Calculated properties

Crystal & Space group & System & Functional & Remark & Result \\
\hline
SrCa2Au & P4mm & (110) surface, 10.6 Å film & HSE06 & - & work function 2.74 eV \\
B31 NiSi & - & neutral $\mathrm{Si_{Ni}}$ defect, 32-atom cell, Si-rich & PET-OMAD-S (machine-learned potential) & - & formation energy 1.20 eV \\
NiCuZnAl & P4mm, tetragonal & $\mathrm{Pb_{Al}}$ defect, 1 in 8 & HSE06 & doubtful: it includes the strain energy of another functional's geometry & substitution energy 2.46 eV \\
A15 Nb3Si & Pm-3n & Mn substituting for Nb, 1 in 24 & r2SCAN-L & doubtful: it includes the strain energy of another functional's geometry & substitution energy 0.27 eV \\
YSc$_2$N$_3$ & P2$_1$/m, monoclinic & - & HSE06 & - & lattice constant a 5.680 Å; lattice constant b 3.270 Å; lattice constant c 8.008 Å; density 4.931 g/cm³; mean distance to the nearest neighbour 2.255 Å; β of the conventional cell 90.00 ° \\
YSc$_4$Ir$_5$ & P4/mmm, tetragonal & - & r²SCAN & - & lattice constant a 3.255 Å; lattice constant c 16.26 Å \\
Cr3Si-type Nb$_3$Pt & - & $\mathrm{Gd_{Nb}}$ defect, 1 in 24 & PBEsol & - & substitution energy 0.80 eV \\
PbB$_4$O$_7$ & Pmn2$_1$, orthorhombic & $\mathrm{Ga_{Pb}}$ defect, 1 in 4 & HSE06 & - & calculated widest gap near the Fermi level 2.033 eV; calculated gap between filled and empty levels 2.033 eV; net spin moment of the cell 1 μB; largest spin moment on one atom 0.271 μB \\
PbRu2O6 & P-31m & - & r²SCAN & - & formation energy -1.10 eV per atom \\
LaAu$_2$GaSn(100) surface & P4/nmm, tetragonal & 9.1 Å film & HISS+SOC & - & work function 4.22 eV \\
NpSbTe & P4/nmm, tetragonal & neutral $\mathrm{V_{Np}}$ defect, 24-atom cell & HSE06 & doubtful & net spin moment of the cell 26.32 μB \\
MoRhCo$_2$(11$\bar{2}$0) surface & P3m1, trigonal & 5.3 Å film & r²SCAN & - & density of states within about 0.2 eV of the Fermi level 0.925 states/eV per atom; spin polarisation near the Fermi level -28.63 %; largest spin moment on one atom 2.156 μB \\
Ta$_2$AlO$_6$ & P4$_2$/mnm, tetragonal & - & r²SCAN & - & formation energy -3.05 eV per atom \\
Ba2Zr3O8 & C2/m & (110) surface, 17.2 Å film & SG4 & - & calculated smallest direct gap 3.896 eV \\
MnFe$_3$CoPd$_2$Ni & C2/m, monoclinic & - & HISS & doubtful: the run may have ended in a false, metastable or unconverged electronic or spin state & density of states within about 0.4 eV of the Fermi level 0.199 states/eV per atom; spin polarisation near the Fermi level -19.02 % \\
RuAl$_2$(001) surface & I4/mmm, tetragonal & 8.4 Å film & AM05 & doubtful: it includes the strain energy of another functional's geometry & surface energy 2.01 J/m² \\
Sc2InN3 & P4/nmm & (001) surface, 13.6 Å film & PBEsol & - & ionization energy 4.20 eV \\
MoCo$_3$Al$_2$ & P4/mmm, tetragonal & $\mathrm{In_{Al}}$ defect, 12.5% In & HSE06 & - & density of states within about 0.4 eV of the Fermi level 0.244 states/eV per atom \\
MnB$_2$ & P6/mmm, hexagonal & $\mathrm{Br_{B}}$ defect, 1 in 16 & PBEsol+DMFT & - & largest lasting moment of a d shell in the paramagnet 2.369 μB; largest instantaneous moment of a d shell 2.905 μB \\
EuCd2Sb2 & P-3m1 & (0001) surface, 14.9 Å film & PET-OMat-S (machine-learned potential) & - & surface energy 0.31 J/m² \\
MgCu$_2$GeSe$_4$(100) surface & I$\bar{4}$2m, tetragonal & 8.6 Å film & r²SCAN & - & ionization energy 5.49 eV \\
ordered In$_{0.6}$Al$_{0.4}$P$_{0.6}$Sb$_{0.4}$(11$\bar{2}$0) surface & R3m, rhombohedral & 8.4 Å film & r²SCAN & - & calculated band gap 1.31 eV \\
ordered Mg$_{0.25}$Cd$_{0.375}$Zn$_{0.375}$O & Pm, monoclinic & neutral $\mathrm{Zn_{Mg}}$ defect (site 1 of 2), 32-atom cell & DD-r2SCANH & - & calculated widest gap near the Fermi level 2.776 eV; calculated gap between filled and empty levels 2.776 eV \\
MnIr$_3$ & P6$_3$/mmc, hexagonal & - & r²SCAN & not the ground state & elastic constant C13 173.3 GPa; elastic constant C33 476.8 GPa; elastic constant C44 94.78 GPa; largest spin moment on one atom 3.376 μB; Poisson's ratio (Hill average) 0.293; longitudinal speed of sound in a polycrystal 4.695 km/s \\